Calculated properties

1. Cd2HgSeTe2 (space group Imm2): PET-MAD-S 1.6 (machine-learned potential) arithmetic mean of the Voigt and Reuss shear moduli 20.57 GPa, isotropic Young's modulus in the Voigt–Reuss–Hill (VRH) scheme 54.18 GPa, ν_VRH 0.317, longitudinal wave speed cL in a polycrystal 3.130 km/s, transverse wave speed cT in a polycrystalline solid 1.619 km/s, Debye characteristic temperature from elastic data 180.3 K